1. monoclinic hafnium oxide (P2$_{1}$/c, #14), Ca-S pair (Ca$_\text{Hf}$–S$_\text{O}$), charge +4, at a 3-fold site of O, C1 symmetry: HSE06 at r²SCAN's lattice (remark: the structure may be metastable in r2SCAN) average distance between the defect S atom and 3 neighboring O atoms 1.544 angstrom